GW (G₀W₀@r²SCAN) predicts that Cs2 I8 Sr3 [No. 12] has a calculated band gap of 6.55 eV.